DFT results

compound & symmetry & case & method & remark & surface energy γ [J/m2] \\
\hline
Rb$_2$ReCl$_6$ & Fm$\bar{3}$m & (111) slab, thickness t = 11.5 Å & PBEsol & not the ground state & 0.07 \\
Fe$_4$Ge & I4/m & (110) slab, thickness t = 8.7 Å & HSE06 & doubtful: it includes the strain energy of another functional's geometry & 2.39 \\
ZrTi$_4$Ir & C2/m & (010) slab, thickness t = 9.0 Å & LDA & doubtful: it includes the strain energy of another functional's geometry & 2.01 \\
KLiHgF$_6$ & P312 & (11$\bar{2}$0) slab, thickness t = 5.4 Å & vdW-DF-cx & - & 0.36 \\